DFT results

CrFeS2 (P-3m1)
functional: DFT (PBE)
net magnetic moment μ: 1.5 μB per atom

(110)-oriented L21 MnNi2Sb surface, 6.3-Å-thick slab
functional: RPBE
net magnetic moment μ: 1.1 μB per atom

(110)-oriented Heusler MnCo2Ge surface, 6.0-Å-thick slab
functional: DFT (PBEsol)
net magnetic moment μ: 1.1 μB per atom

RuFeCTe (Pmn2_1)
functional: PBE+D3(BJ)
net magnetic moment μ: 0.4 μB per atom

TiRuO4 (Cmmm)
functional: DFT (PBE)
net magnetic moment μ: 0.2 μB per atom

Mo3Ru3Co (R3m)
functional: DFT-LDA
net magnetic moment μ: 0.1 μB per atom

(110)-oriented CoNi3B2 surface (Fmm2), 5.4-Å-thick slab
functional: WC
net magnetic moment μ: 0.1 μB per atom

Co (Im-3m)
functional: WC
net magnetic moment μ: 1.7 μB per atom
measured: saturation moment per atom = 1.41 μB (bcc)

VSnS3Se (P2_1/m), freestanding sheet, 2 monolayers
functional: PBE+D3(BJ)
net magnetic moment μ: 0.1 μB per atom

CeNi2B2C (I4/mmm), (100) surface, 5.4 Å film
functional: rev-vdW-DF2
net magnetic moment μ: 0.1 μB per atom

CoCrSi2 (P21), (100) surface, 13.7 Å film
functional: DFT (PBE)
net magnetic moment μ: 0.2 μB per atom

B2 CoFe (Pm-3m), (110) surface, 4.0 Å film
functional: DFT (PBE)
net magnetic moment μ: 2.3 μB per atom

(010)-oriented Ti3CrN4 surface (C2/m), 4.4-Å-thick slab
functional: optB88-vdW
net magnetic moment μ: 0.2 μB per atom

TaNbTiVSe8 (P-1)
functional: r2SCAN meta-GGA
net magnetic moment μ: 0.2 μB per atom

CuScAsCl (R3m), freestanding sheet, 2 monolayers
functional: PBE+D3(BJ)
net magnetic moment μ: 0.1 μB per atom

(010)-oriented Fe3Co surface (Cmmm), 4.0-Å-thick slab
functional: DFT (PBEsol)
net magnetic moment μ: 2.5 μB per atom

CoCuAl (F-43m), (110) surface, 5.8 Å film
functional: DFT-LDA
net magnetic moment μ: 0.2 μB per atom

TiN, (11-20) film, about 7 Å thick, with Cr for the outermost Ti
functional: DFT (PBE)
net magnetic moment μ: 0.4 μB per atom

(10-11)-oriented CoAl4 surface (R-3m), 4.9-Å-thick slab
functional: DFT (PBE)
net magnetic moment μ: 0.2 μB per atom

(10-10)-oriented RhCo surface (R-3m), 4.6-Å-thick slab
functional: DFT (PBE)
net magnetic moment μ: 1.4 μB per atom

(110)-oriented L10 MnGa surface (P4/mmm), 11.3-Å-thick slab
functional: DFT-LDA
net magnetic moment μ: 1.2 μB per atom

(100)-oriented CoPd surface (C2/m), 8.7-Å-thick slab
functional: DFT (PBE)
net magnetic moment μ: 1.1 μB per atom

(001)-oriented ramsdellite MnO2 surface, 9.2-Å-thick slab
functional: DFT (PBEsol)
remark: not the ground state
net magnetic moment μ: 1.0 μB per atom

Al2MnCu (P4/mmm), (110) surface, 4.0 Å film
functional: r2SCAN meta-GGA
net magnetic moment μ: 0.9 μB per atom